First-principles data

face-centered cubic Cu(111) with one adsorbed Cl atom in each surface cell, slab supercell with a 89 Å² surface area per side / r2SCAN / mean Cu–Cl bond distance across the interface between added atoms and substrate: 2.36 Å